compound & symmetry & functional & result \\
\hline
europium iridium phosphide (EuIrP) & P2$_{1}$3 & DFT-r2SCAN & K$_{0}$ 117 GPa \\
FeSr$_{2}$O$_{3}$Br & P4/nmm & r2SCAN+U+rVV10 & maximum magnetic moment on an individual atom 3.76 μB; μ$_{0M}$ 0.00 T; E(lowest non-FM order) − E(FM) -186 meV per magnetic atom \\
FeMgOCl$_{3}$ & P2$_{1}$/m & r2SCAN+U+rVV10 & maximum magnetic moment on an individual atom 3.84 μB; μ$_{0M}$ 0.00 T; E(lowest non-FM order) − E(FM) -76 meV per magnetic atom \\
Cs$_{3}$P$_{2}$Br$_{9}$ & R3m & r2SCAN+rVV10 & magnetic moment 0.0 Bohr magnetons per atom \\